According to r²SCAN with semicore states, a Zn atom (bonded to 4 O at 1.89 to 2.04 Å) in amorphous In-Zn oxide (In:Zn = 1:3) (defect-free, quenched sample 2) (remark: such values missed their lab check; a learned potential made the glass) has a QCC C_Q for Zn-67 of -23.2 MHz. According to HSE06 on r²SCAN geometries, a Zn atom (bonded to 4 O at 1.93 to 2.00 Å) in amorphous InGaZnO4 (cooled at 3 K/ps) (defect-free, quenched sample 7) (remark: such values missed their lab check; a learned potential made the glass) has a QCC C_Q for Zn-67 of -12.0 MHz. At the DFT (r2SCAN) level, a Zn atom (bonded to 4 O; 3.22 Å from the defect) at interstitial H (charge -1; as H on metal; nearest metals Ga at 1.6 Å, Zn at 1.8 Å, Ga at 2.9 Å, Ga at 3.2 Å and Zn at 3.2 Å) in amorphous Ga-Zn oxide (Ga:Zn = 2:1) (remark: such values missed their lab check; a learned potential made the glass; usually not the lowest form at this charge; includes a lasting rearrangement of the glass) shows a QCC C_Q for Zn-67 of 17.8 MHz and an asymmetry parameter η of the electric field gradient tensor of 0.74. At the HSE06 on r²SCAN geometries level, a Zn atom (bonded to 3 O and 1 H; to 4 O without the defect; 1.74 Å from the defect) at interstitial H (charge -1; as H on metal; nearest metals Zn at 1.7 Å, Zn at 1.7 Å, Zn at 1.8 Å, In at 2.9 Å and Zn at 3.3 Å) in amorphous mixed oxide of indium, gallium and zinc in the atomic proportions 5:1:6 (remark: such values missed their lab check; a learned potential made the glass; usually not the lowest form at this charge; includes a lasting rearrangement of the glass) shows a QCC C_Q for Zn-67 of 24.0 MHz.